When the (001) Al$_2$CuPd$_6$ surface in Fmmm (film 12.1 angstroms in thickness) is calculated with PET-MAD-S 1.6 (machine-learned potential), the surface energy is 1.64 J/m2. When a neutral In antisite on the Ga site (next to 3 As and 1 P) in GaIn$_2$P$_2$As in Cm (36 atoms per supercell) is calculated with HSE06, the calculated widest gap near the Fermi level is 1.213 eV and the calculated gap between filled and empty levels is 1.213 eV. We ran PBEsol on S on the O site (6-fold site) in SnCa$_6$O$_8$ in Fm$\bar{3}$m (1 out of 16) and found that its substitution energy is 3.62 eV. When P on the O site (4-fold site) in AlYO$_3$ in Pnma (doped with 4.17% phosphorus) is calculated with HISS, the calculated widest gap near the Fermi level is 3.385 eV, the calculated gap between filled and empty levels is 2.492 eV, the net spin moment of the cell is 1 μB and the largest spin moment on one atom is 0.404 μB. When Pb on the Ga site (next to 3 As and 1 P) in Ga$_3$InPAs$_3$ in Pmm2 (1 out of 12) is calculated with AM05 (remark: doubtful: it includes the strain energy of another functional's geometry), the substitution energy is 1.70 eV. When CuCa$_2$Sb in I4/mmm is calculated with r2SCAN, the elastic constant C44 is 23.76 GPa, the Poisson's ratio (Hill average) is 0.240, the longitudinal speed of sound in a polycrystal is 4.337 km/s, the transverse speed of sound in a polycrystal is 2.538 km/s and the elastic Debye temperature is 284.3 K. When Cd on the Al site in Al$_4$GaRhSc in P4/mmm (1 out of 16) is calculated with PET-MAD-S 1.6 (machine-learned potential), the substitution energy is 0.80 eV. We ran vdW-DF3-opt2 on a film, in (100) orientation, of AlAu$_6$Pd$_2$ (around 14 Å in thickness, indices relative to the ordered structure's axes) and found that its work function is 5.28 eV. When W5MoIr5Cu in Pm is calculated with MS0, the density of states within about 0.4 eV of the Fermi level is 0.572 states/eV per atom. We ran PBEsol on a neutral Al vacancy in Al$_2$Zr$_5$Sb in Fmmm (32 atoms per supercell) (remark: doubtful: the average over energy may be far from the value at the Fermi level itself, and can even change the other way) and found that its density of states within about 0.4 eV of the Fermi level is 1.051 states/eV per atom. We ran HSE06 on Na$_4$Rb$_2$AsP in Pmm2 and found that its volume is 30.9 Å³/atom. When Al$_2$NP in P$\bar{4}$m2 is calculated with WC, the density of states within about 0.4 eV of the Fermi level is 0.152 states/eV per atom. When PbAgSeF in P4/nmm is calculated with HISS, the calculated widest gap near the Fermi level is 2.241 eV and the calculated gap between filled and empty levels is 2.241 eV. When Zn$_7$AlSc$_2$Ca$_2$ in Pm (two solute atoms far from each other) is calculated with r2SCAN+rVV10 (remark: doubtful), the interaction energy of the pair (negative for attraction) is -0.015 eV. We ran r2SCAN+rVV10 on Cr on the Mo site (15-fold site) in NiMo$_3$B$_3$ in Cmcm (1 out of 18) and found that its density of states within about 0.4 eV of the Fermi level is 0.383 states/eV per atom. We ran TASK on GdCo2B2 in I4/mmm and found that its density of states within about 0.2 eV of the Fermi level is 0.309 states/eV per atom, its spin polarisation near the Fermi level is 1.25 % and its largest spin moment on one atom is 6.816 μB.